Simulation summary

tetragonal Al2SiTe (space group I-42d) / r2SCAN meta-GGA / refractive indices for light polarised (across c) 3.120 / refractive indices for light polarised (along c) 3.097
orthorhombic tungstia (space group P2_12_12_1) / r2SCAN meta-GGA / strongest Raman line 60 cm-1 / strongest Raman line percent of area 19 / strongest Raman line efficiency 4700 ×10⁻⁹ per cm per sr / total Raman efficiency 24000 ×10⁻⁹ per cm per sr / mean electronic permittivity 5.35 [experiment: WO3 (P21/c): electronic permittivity = 5 (300 K)]